When C₂₂H₂₈N₂O₂S₂ in C2, #5 is calculated with r2SCAN+rVV10, the electron effective mass m* is 1.90 m0. We ran r2SCAN on RbLu(SeO₃)₂ in P6₃mc, #186 and found that its electron effective mass m* is 1.60 m0. We ran r2SCAN on ZrTi₂O₆ in P1, #1 and found that its electron effective mass m* is 8.70 m0. We ran r2SCAN on In₃Al₁₃S₂₁ in Cm, #8 and found that its electron effective mass m* is 2.50 m0.